bare α-Al2O3(0001), F atom (bonded to Xe, and to Al of the surface) of intact adsorbed XeF2, coverage 0.73 per nm² | r²SCAN+rVV10 (remark: at best metastable, as a reacted form is lower) | bond length d(F-Xe) 2.24 angstrom | interatomic distance of the F-Al bond (adsorbate to substrate) 1.79 angstrom | Δz above the uppermost heavy atom of the adsorbate-free surface 2.1 angstrom
gaseous xenon difluoride (XeF2), F atom (bonded to Xe; one of 2 alike), gas phase, single molecule | r²SCAN+rVV10 | bond length d(F-Xe) 1.99 angstrom
dehydrated a-SiO2 surface carrying free OH groups (1.4 per nm²) alongside strained, exposed Si atoms, F atom (bonded to Xe, and to Si of the surface) of intact adsorbed XeF2, adsorbed at an areal density of 0.69/nm² | r²SCAN+rVV10 (remark: one small patch, and a learned potential made the glass; the surface is metastable, as it has a lower form; at best metastable, as a reacted form is lower) | bond length d(F-Xe) 2.20 angstrom | interatomic distance of the F-Si bond (adsorbate to substrate) 1.78 angstrom | Δz above the uppermost heavy atom of the adsorbate-free surface 0.0 angstrom